{"formula": "monoclinic CsH₃Cu₂S₂O₁₀", "sg": "C2/m", "xc": "GGA-PBEsol", "ΔH_f [eV atom⁻¹]": -1.28}
{"formula": "rhombohedral Sn₄Si₃", "sg": "R3m", "xc": "vdW-DF2", "remark": "doubtful: it includes the strain energy of another functional's geometry", "ΔH_f [eV atom⁻¹]": 0.25}
{"formula": "tetragonal Mn₂HgGa", "sg": "P4/mmm", "xc": "PET-OMat-S (machine-learned potential)", "ΔH_f [eV atom⁻¹]": 0.16}
{"formula": "Au4Ag3In3Sn2", "sg": "R3m", "xc": "PET-OMat-S (machine-learned potential)", "ΔH_f [eV atom⁻¹]": -0.12}
{"formula": "Ir3Ge", "sg": "Pm-3m", "xc": "GGA-PBEsol", "ΔH_f [eV atom⁻¹]": 0.04}
{"formula": "Ca4Hf3O10", "sg": "I4/mmm", "xc": "r²SCAN", "ΔH_f [eV atom⁻¹]": -3.54}
{"formula": "rhombohedral ordered Na₀.₅Li₀.₅CaBr₃", "sg": "R3", "xc": "vdW-DF2", "remark": "doubtful: it includes the strain energy of another functional's geometry", "ΔH_f [eV atom⁻¹]": -2.19}
{"formula": "O3-NaRhO2", "sg": "R-3m", "xc": "r²SCAN", "ΔH_f [eV atom⁻¹]": -1.40}
{"formula": "rhombohedral Hg₄SnS₄Te", "sg": "R3m", "xc": "MACE-MPA-0 (machine-learned potential)", "ΔH_f [eV atom⁻¹]": -0.05}
{"formula": "trigonal In₂Al₄N₃P₃", "sg": "P3m1", "xc": "N12", "ΔH_f [eV atom⁻¹]": -0.26}
{"formula": "Ta4Co3Ir3Al6", "sg": "Fmm2", "case": "Fmm2 order with 75% unlike pairs", "xc": "r²SCAN", "ΔH_f [eV atom⁻¹]": -0.38}
{"formula": "hexagonal Hf₃Rh₂AuAl₃", "sg": "P6̄2m", "xc": "r²SCAN", "ΔH_f [eV atom⁻¹]": -0.83}
{"formula": "trigonal NbW₂S₂Se₄", "sg": "P3m1", "xc": "rev-vdW-DF2", "ΔH_f [eV atom⁻¹]": -0.77}
{"formula": "Zr2Ti2Ag", "sg": "Cmmm", "xc": "r2SCAN+SOC", "remark": "doubtful: it includes the strain energy of another functional's geometry", "ΔH_f [eV atom⁻¹]": 0.02}
{"formula": "rhombohedral Al₅N₂As₃", "sg": "R3m", "xc": "r²SCAN", "ΔH_f [eV atom⁻¹]": -0.60}
{"formula": "tetragonal K₂LiScBr₆", "sg": "P4/mcc", "xc": "GGA-PBEsol", "ΔH_f [eV atom⁻¹]": -1.81}
{"formula": "cubic Sr₃GeO₅", "sg": "P4̄3m", "xc": "rSCAN", "ΔH_f [eV atom⁻¹]": -2.71}
{"formula": "RuCo5", "sg": "P-62m", "xc": "RPA@PBEsol", "remark": "doubtful: it includes the strain energy of another functional's geometry", "ΔH_f [eV atom⁻¹]": 0.06}
{"formula": "monoclinic TiWPt₂Si₂", "sg": "P2₁/m", "xc": "LAK", "remark": "doubtful: it includes the strain energy of another functional's geometry", "ΔH_f [eV atom⁻¹]": -0.63}
{"formula": "trigonal NbSnS₂Se₂", "sg": "P3̄m1", "xc": "vdW-DF-cx", "remark": "doubtful: it includes the strain energy of another functional's geometry", "ΔH_f [eV atom⁻¹]": -0.70}
{"formula": "NbTiMoTe6", "sg": "P3m1", "xc": "DFT-LDA", "remark": "doubtful: it includes the strain energy of another functional's geometry", "ΔH_f [eV atom⁻¹]": -0.37}
{"formula": "LaHfAgN", "sg": "Cmcm", "xc": "SevenNet-l3i5 (machine-learned potential)", "ΔH_f [eV atom⁻¹]": -0.90}
{"formula": "YRu2GaC", "sg": "Cmcm", "xc": "vdW-DF2", "remark": "doubtful: it includes the strain energy of another functional's geometry", "ΔH_f [eV atom⁻¹]": -0.33}
{"formula": "Cu2PbSe2Te", "sg": "Imm2", "xc": "PET-OMat-S (machine-learned potential)", "ΔH_f [eV atom⁻¹]": -0.17}